Simulation summary

m-HfO2(-111) fluorinated to 18.3 F atoms/nm², one impact of a neutral 50 eV Ar atom, incident along the normal, on a line that passes 1.14 Å from F 1.0 Å above the top and 1.30 Å from Hf 0.5 Å below the top, slab at 0 K, depths below the host's highest atom, negative above it / r²SCAN molecular dynamics (remark: one trajectory, not a mean) / projectile nearest-neighbour distance after 0.6 fs 3.29 Å / projectile nearest-neighbour distance after 4.6 fs 2.70 Å / projectile nearest-neighbour distance after 8.7 fs 2.16 Å / projectile nearest-neighbour distance after 12.9 fs 1.71 Å / projectile nearest-neighbour distance after 17.4 fs 1.60 Å / projectile nearest-neighbour distance after 22.4 fs 2.00 Å
gas-phase dissociation Ta(NtBu)(NH2)2⁻ → Ta(NH2)2⁻ + NtBu / ωB97M-V//ωB97X-D3(BJ) (remark: not checked against measurements) / ΔE_diss(0 K) 6.19 eV
α-alumina, vacancy on the aluminum sublattice next to chlorine at the oxygen position (V_Al–Cl_O), charge -2 / r²SCAN (remark: such values missed their lab check, which had only other elements) / initial-state ΔBE(Al 2p) vs. defect-free crystal (single atom at r = 2.4 Å from defect center) -0.69 eV / initial-state ΔBE(Al 2p) vs. defect-free crystal (single atom at r = 2.7 Å from defect center) -0.52 eV / initial-state ΔBE(Al 2p) vs. defect-free crystal (single atom at r = 2.8 Å from defect center) -1.14 eV / Al 2p binding energy shift from the defect-free crystal in the initial-state approximation, for one atom 2.9 Å from the defect centre (lower value of 2 site types at this distance) -1.44 eV / initial-state Al 2p core-level shift (CLS, binding-energy scale) from pristine bulk for one atom in the shell 2.9 Å from the defect center, higher in value of the shell's 2 site classes -0.32 eV / initial-state ΔBE(Al 2p) vs. defect-free crystal (single atom at r = 3.3 Å from defect center) -1.23 eV
exit-channel complex of the gas-phase TiI4 + H → TiI3 + HI abstraction, doublet / ωB97X-D3(BJ) / Ti-I internuclear distance for the bond broken in going from reactants to products 2.73 Å / Mayer bond index of the Ti-I bond that the reaction cleaves 0.57 / separation of the hydrogen and iodine atoms between which the reaction forms a bond 1.62 Å / H-I Mayer bond order (bond formed by the reaction) 0.95